According to r2SCAN, polar orthorhombic (Pca2_1) ZrO2, Y on 6.25% of cation sites, Sc on 6.25% of cation sites, compensating O vacancies on 3.12% of O sites (fully relaxed (zero stress), one Zr28Y2Sc2O62 SQS realization, single ferroelectric domain, Voigt axes 1 ∥ long lattice vector and 3 ∥ P counted from fluorite) (remark: not checked against measurements; a more distorted form of the stress-free polar phase is lower) has an elastic constant C44 of 70 GPa, an elastic constant C55 of 62 GPa and an elastic constant C66 of 93 GPa.

At the r2SCAN+rVV10//rev-vdW-DF2 level, the reaction MoOCl4(g) + 5 BH3(g) → Mo(s) + 4 BH2Cl(g) + BH2OH(g) + 2 H2(g) (remark: this method missed its lab check, putting depositions too far uphill) shows a reaction energy (electronic) of -4.50 eV, a thermodynamic driving force as ΔG of reaction at 200 °C, each gas at 1 bar of -5.11 eV, a thermodynamic driving force as ΔG of reaction at 300 °C, each gas at 1 bar of -5.24 eV and a thermodynamic driving force as ΔG of reaction at 400 °C, each gas at 1 bar of -5.38 eV.

At the CCSD(T)//ωB97X-D3(BJ) level, e + AlBrI2 → I + AlBrI+ + 2e (dissociative ionization, gas phase) (remark: not checked against measurements) shows a minimum energy thermochemically required for the reaction at 0 K of 10.67 eV.

At the r2SCAN+rVV10 level, the reaction O-H* + Si3H8 → O-SiH2(SiH3)* + SiH4 on methylated amorphous SiO2 (a model of SiOCH), with 2.8 Si-CH3 and 1.4 OH per nm² (1.45 nm² cell) (remark: one patch of a glass that a learned potential made; the slab may have a lower form) shows a r(Si–O) for the bond formed, product structure of 1.65 angstrom.

At the r2SCAN level, substitutional O at the N site in an amorphous Ta2O5 stack between TiN(001) electrodes with 5.2 extra O/nm² (within the electrode, d = 4.3 Å from interface 1, site with 6 Ti bonds, 8.6×10¹³ cm^-2) (remark: one site in one model; only its sign was checked against measurements) shows a shift of the metal/oxide barrier for electrons (positive toward higher effective work function) of 0.00 eV.

At the rev-vdW-DF2 level, an ordered monolayer of the phosphonic acid C12H11O3P (R-PO(OH)2 → RPO3H* + ½ H2, R = biphenyl-4-yl) on unmodified TiN (100) surface (2-molecule cell, 4.48 molecules/nm²) (remark: this kind of calculation missed its lab check) shows a height of the monolayer's topmost atom above that of the uncoated surface, excluding hydrogen atoms of 10.7 angstrom.

According to transition-state theory on rev-vdW-DF2//r2SCAN+rVV10, the reaction AsH3(g) → AsH2* + H* (dissociative adsorption) at the two atoms of one dimer (bare Si and bare Si) on clean Si(001)-2×1, with one As atom in the nearest like top site that isn't bonded to the site (2.36 nm² cell) (remark: r2SCAN+rVV10 missed its lab check on barriers; a lower path may exist) has a base-10 logarithm of the per-site rate (s⁻¹, per free site) of barrier crossing from the gas at 1 Torr and 400 °C of 3.9, a base-10 logarithm of the per-site rate (s⁻¹, per free site) of barrier crossing from the gas at 1 Torr and 600 °C of 3.6, a base-10 logarithm of the per-site rate (s⁻¹, per free site) of barrier crossing from the gas at 1 Torr and 800 °C of 3.5 and a base-10 logarithm of the per-site rate (s⁻¹, per free site) of barrier crossing from the gas at 1 Torr and 1000 °C of 3.4.

At the LAK on r2SCAN geometries level, an In atom (neighbours O at 2.12, 2.12, 2.12, 2.22, 2.22 and 2.33 Å; nearest metal Ga at 3.03 Å; 4.39 Å from the defect) at an O vacancy (charge +1; the missing O was bonded to 2 In, 1 Ga and 1 Zn; nearest metals Ga at 1.8 Å, In at 2.2 Å, In at 2.6 Å, Zn at 2.7 Å and Ga at 3.7 Å) in non-crystalline In–Ga–Zn oxide with [In]:[Ga]:[Zn] = 3:1:2 (remark: not checked against measurements; a learned potential made the glass; it may ionize in a larger cell; the isotropic part lacks core polarization; this form is never the stable one in HSE06) shows a ¹¹⁵In isotropic hyperfine coupling constant of 118 MHz, a weakest principal hyperfine coupling to the indium-115 nucleus of 116 MHz, a second-strongest principal hyperfine coupling to the indium-115 nucleus of 117 MHz and a principal ¹¹⁵In hyperfine coupling constant of greatest magnitude of 121 MHz.

According to PBEsol ΔSCF on r2SCAN+rVV10 geometries, an N atom (bonded to 2 C and Si, and to Ga of the surface) of intact adsorbed SiMe3(NMe2) on bare GaAs(110) (coverage 0.74 per nm²) (remark: not checked against measurements) has a shift in nitrogen 1s binding energy from its value for N bonded to 2 C and one Si in N,N-dimethyltrimethylsilylamine vapour of 0.63 eV.

At the r2SCAN+rVV10 level, C2/m β-Ga2O3 as a free-standing (-201) film of 6 cation layers (planes indexed in a 12.2 × 3.0 × 5.8 Å lattice, (2×1) surface mesh, loading of 2 H2O/45 Å² on each face) (remark: not checked against measurements) shows a mean effective coordination number CN_eff for cation plane 1 from the top surface and its counterpart from the bottom surface of 4.8, a mean effective coordination number CN_eff for cation plane 2 from the top surface and its counterpart from the bottom surface of 4.9 and a mean effective coordination number CN_eff for cation plane 3 from the top surface and its counterpart from the bottom surface of 4.9.

At the r2SCAN ΔSCF on r2SCAN+rVV10 geometries level, an O atom (bonded to 3 Rh of the surface) of reacted N2O (split into N2 (on Rh) and O (on Rh)) on clean (111) surface of rhodium (adsorbed at a surface density of 1.01 × 10¹⁴ per cm²) (remark: not checked against measurements; other products may be lower) shows a ΔBE(O 1s) vs. O bonded to N in N2O(g) (adsorbate-free surface work function Φ added) of -6.89 eV, an initial-state contribution to the O 1s core-level shift relative to O bonded to N in gas-phase N2O, with the work function of the adsorbate-free surface added of -0.98 eV and a final-state contribution to the O 1s core-level shift relative to O bonded to N in gas-phase N2O, with the work function of the adsorbate-free surface added of -5.91 eV.

At the r2SCAN-D4//ωB97X-D3(BJ) level, the gas-phase dissociative electron attachment e⁻ + SiI(NMe2)3 → SiI(NMe2)2 + NMe2⁻ (remark: not checked against measurements) shows a minimum energy thermochemically required for the reaction at 0 K of 3.29 eV.